DFT results

BEEF-vdW gives BaMgZrSe4 (space group P4/nbm) (+2.4% biaxial strain in the (001) plane) a computed smallest direct gap of 2.533 eV.